| Formula | Space group | Method | Result |
|---|---|---|---|
| MgIn2Se4 | P-42m | PET-OMAD-S (machine-learned potential) | average lattice thermal conductivity at 300 K 4.213 W/(m·K); lattice thermal conductivity perpendicular to the c axis at 300 K 4.813 W/(m·K); κ_L,c(300 K) 3.013 W/(m·K); average lattice thermal conductivity of the isotopically pure crystal at 300 K 4.276 W/(m·K) |
| GaAl4P5 | I-4m2 | DFT-PBEsol | calculated lowest direct bandgap 1.545 eV |